Calculated properties

We ran HSE06 on near-interface N_O in an a-Al2O3/a-InGaZnO4 stack (2.6 Å from interface 2 in a-Al2O3, coordinated by 2 Al) (remark: one site in one model; a metastable level; not converged with the cell's size; its depth differs with its charge; this method missed its lab check; includes rebonding) and found that its optical (vertical) transition level ε_opt(+2→+1) with respect to the valence band maximum of amorphous InGaZnO4 is 2.93 eV, its relaxation energy after the vertical transition from charge +2 to +1 is 1.61 eV, its optical (vertical) transition level ε_opt(+1→+2) with respect to the valence band maximum of amorphous InGaZnO4 is 0.19 eV, its relaxation energy after the vertical transition from charge +1 to +2 is 1.14 eV and its ΔQ (+2/+1) is 13.6 amu^½ Å.